Calculated properties

m-HfO2, Ti_Hf–N_i pair, charge 0, spin 1/2, about C1 symmetry, nucleus: Hf with 7 O at 2.05 to 2.54 Å and 1 N at 2.45 Å, 2.45 Å from the atom with the most spin | PBEsol on HSE06 geometries (remark: hardly checked against measurements for such a metal; this charge is never the stable one; the isotropic part lacks core polarization) | isotropic ¹⁷⁷Hf hyperfine coupling a: 9.81 MHz | axial ¹⁷⁷Hf hyperfine coupling b (A∥ = a + 2b): 2.33 MHz
ordered Hf0.5Zr0.5O2 (space group Pc), Y_Hf center, polar orthorhombic phase, Hf and Zr in alternate (001) planes, charge 0, spin 1/2, about C1 symmetry, nucleus: Hf with 7 O at 2.09 to 2.21 Å, 2.13 Å from the atom with the most spin | r2SCAN on HSE06 geometries (remark: a lower, rearranged state exists; the defect's images may have set the spin's place; the isotropic part lacks core polarization) | isotropic ¹⁷⁷Hf hyperfine coupling a: -17.1 MHz | axial ¹⁷⁷Hf hyperfine coupling b (A∥ = a + 2b): -0.52 MHz
HfSiO4 (space group I41/amd), N on O's site next to P on Si's site, charge -1, spin 1/2, about C1 symmetry, nucleus: Hf with 8 O at 2.17 to 2.30 Å, with the most spin | DD-PBE0 on HSE06 geometries (remark: hardly checked against measurements for such a metal; this charge is never the stable one; the orbital term is left out, and may be large; the isotropic part lacks core polarization) | isotropic ¹⁷⁷Hf hyperfine coupling a: -143 MHz | axial ¹⁷⁷Hf hyperfine coupling b (A∥ = a + 2b): -19.9 MHz
C-type Y2O3, Hf_Y–N_O pair, charge +1, spin 1/2, on the Y site with 6 O at a mean 2.28 Å, about C1 symmetry, nucleus: Hf with 5 O at 2.10 to 2.18 Å and 1 N at 2.14 Å, part of the defect, 2.14 Å from the atom with the most spin | DD-PBE0 on HSE06 geometries (remark: the isotropic part lacks core polarization) | isotropic ¹⁷⁷Hf hyperfine coupling a: -31.0 MHz | axial ¹⁷⁷Hf hyperfine coupling b (A∥ = a + 2b): -0.60 MHz
hexagonal La2O3, F_O–Hf_La pair, charge -1, spin 1/2, on the O site with 6 La at a mean 2.73 Å, about C1 symmetry, nucleus: Hf with 5 O at 2.04 to 2.13 Å, part of the defect, 4.2 Å from the atom with the most spin | HSE06 (remark: the cell is far too small for this state; the isotropic part lacks core polarization) | isotropic ¹⁷⁷Hf hyperfine coupling a: 0.69 MHz | axial ¹⁷⁷Hf hyperfine coupling b (A∥ = a + 2b): 1.06 MHz